First-principles data

At the DFT-r2SCAN level, Ga3CuBaN4 (Cm, monoclinic) shows a V/N of 12.9 Å³/atom.